DFT results

| Formula | Symmetry | Functional | E_mix (ref. RuAl and RuSi, both Pm3̄m) [meV per atom] | Hill-averaged Poisson ratio | Longitudinal acoustic velocity (polycrystalline average) [km s⁻¹] | Aggregate shear-wave velocity V_S [km s⁻¹] | Elastic-constant Debye temperature T_D [K] |
|---|---|---|---|---|---|---|---|
| Ru₃AlSi₂ | P3̄m1, #164 | GGA-PBEsol | -62.74 | 0.293 | 7.094 | 3.840 | 550.1 |